PBEsol+U run on ZnGeO3 (space group R32) finished: calculated bandgap = 2.19 eV
r2SCAN run on Ti2TaAl5 (space group Pmm2, No. 25) finished: calculated bandgap = 0.00 eV
HSE06 run on Ba2RhTaO6 (space group Fm-3m) finished: calculated bandgap = 3.09 eV
DD-r2SCANH run on Sc2Br4ICl (space group Cm, No. 8) finished: calculated bandgap = 4.96 eV